DFT results

Cs3NiO2(O2)2 [P-1] by r²SCAN+U => largest site-resolved magnetic moment 0.79 μB, saturation magnetization 0.10 T
Bi2CdFeO6 [R3] by DFT-r2SCAN => largest site-resolved magnetic moment 3.77 μB, saturation magnetization 0.00 T, energy gain of the FM state over the most stable alternative spin configuration -6 meV per magnetic atom
Li5CuFeCl8 [Immm] by r²SCAN+U => largest site-resolved magnetic moment 3.60 μB, saturation magnetization 0.00 T, energy gain of the FM state over the most stable alternative spin configuration -11 meV per magnetic atom
GdHfTeI5 [P2/m] by DFT-r2SCAN => largest site-resolved magnetic moment 7.01 μB, saturation magnetization 0.00 T
Mn4Co2GaGe [C2] by DFT-r2SCAN (remark: the magnetic order is undecided) => largest site-resolved magnetic moment 3.46 μB, saturation magnetization 1.87 T, spin polarization ratio at the Fermi energy (absolute value) 12 %, energy gain of the FM state over the most stable alternative spin configuration 0.0 meV per magnetic atom
PbCu3V2O8Cl2 [Ibam] by DFT-r2SCAN => largest site-resolved magnetic moment 0.67 μB, saturation magnetization 0.00 T, energy gain of the FM state over the most stable alternative spin configuration -11 meV per magnetic atom
Lu2CoTcO6 [P21/m] by r²SCAN+U => largest site-resolved magnetic moment 2.54 μB, saturation magnetization 0.00 T, energy gain of the FM state over the most stable alternative spin configuration -46 meV per magnetic atom
VP2O7 [Fdd2] by r²SCAN+U => largest site-resolved magnetic moment 0.72 μB, saturation magnetization 0.00 T, energy gain of the FM state over the most stable alternative spin configuration -1 meV per magnetic atom
CeIrSi2 [Cmcm] by DFT-r2SCAN => largest site-resolved magnetic moment 0.66 μB, saturation magnetization 0.00 T, spin polarization ratio at the Fermi energy (absolute value) 0.0 %, energy gain of the FM state over the most stable alternative spin configuration -5 meV per magnetic atom
purpurite (MnPO4) by r²SCAN+U+rVV10 => largest site-resolved magnetic moment 3.29 μB, saturation magnetization 0.00 T, energy gain of the FM state over the most stable alternative spin configuration -12 meV per magnetic atom
Fr2CoO3 [Cmcm] by r²SCAN+U => largest site-resolved magnetic moment 2.84 μB, saturation magnetization 0.00 T, energy gain of the FM state over the most stable alternative spin configuration -289 meV per magnetic atom
TiMoSn [P63/mmc] by DFT-r2SCAN => largest site-resolved magnetic moment 0.95 μB, saturation magnetization 0.37 T, spin polarization ratio at the Fermi energy (absolute value) 11 %, energy gain of the FM state over the most stable alternative spin configuration 5.1 meV per magnetic atom
RbFeScF6 [I-4m2] by DFT-r2SCAN => largest site-resolved magnetic moment 3.44 μB, saturation magnetization 0.34 T, energy gain of the FM state over the most stable alternative spin configuration 0.0 meV per magnetic atom
Be2CoBO3F3 [Cm] by r²SCAN+U+rVV10 => largest site-resolved magnetic moment 2.59 μB, saturation magnetization 0.00 T, energy gain of the FM state over the most stable alternative spin configuration -2 meV per magnetic atom
Li3CoFeO5 [C2] by r²SCAN+U (remark: the magnetic order is undecided) => largest site-resolved magnetic moment 3.84 μB, saturation magnetization 0.56 T, energy gain of the FM state over the most stable alternative spin configuration 0.0 meV per magnetic atom
Ni3Te [I4/mmm] by r²SCAN+rVV10 (remark: the magnetic order is undecided) => largest site-resolved magnetic moment 1.05 μB, saturation magnetization 0.00 T, spin polarization ratio at the Fermi energy (absolute value) 0.0 %, energy gain of the FM state over the most stable alternative spin configuration -1.9 meV per magnetic atom
MnGaSiN3 [Cc] by DFT-r2SCAN (remark: the magnetic order is undecided) => largest site-resolved magnetic moment 3.83 μB, saturation magnetization 0.00 T, energy gain of the FM state over the most stable alternative spin configuration -159.7 meV per magnetic atom
ZnCrReO6 [P42nm] by r²SCAN+rVV10 => largest site-resolved magnetic moment 2.21 μB, saturation magnetization 0.00 T, energy gain of the FM state over the most stable alternative spin configuration -28.3 meV per magnetic atom
BaNiO2 [I212121] by r²SCAN+U => largest site-resolved magnetic moment 1.47 μB, saturation magnetization 0.00 T, energy gain of the FM state over the most stable alternative spin configuration -137 meV per magnetic atom
Fe5HfS8 [R-3m] by DFT-r2SCAN => largest site-resolved magnetic moment 3.39 μB, saturation magnetization 0.10 T, spin polarization ratio at the Fermi energy (absolute value) 7 %, energy gain of the FM state over the most stable alternative spin configuration -276 meV per magnetic atom
EuPtSi [P213] by DFT-PBE => largest site-resolved magnetic moment 6.74 μB, saturation magnetization 1.21 T, spin polarization ratio at the Fermi energy (absolute value) 75 %, energy gain of the FM state over the most stable alternative spin configuration 4 meV per magnetic atom
U4ON3 [R-3m] by DFT-r2SCAN => largest site-resolved magnetic moment 1.67 μB, saturation magnetization 0.00 T, spin polarization ratio at the Fermi energy (absolute value) 0.0 %, energy gain of the FM state over the most stable alternative spin configuration -15 meV per magnetic atom
Sr3Co2FeO8 [Pmc21] by r²SCAN+U => largest site-resolved magnetic moment 3.66 μB, saturation magnetization 0.00 T, energy gain of the FM state over the most stable alternative spin configuration -84 meV per magnetic atom
CaGd2O4 [Cmcm] by DFT-r2SCAN => largest site-resolved magnetic moment 6.83 μB, saturation magnetization 0.00 T, energy gain of the FM state over the most stable alternative spin configuration -3 meV per magnetic atom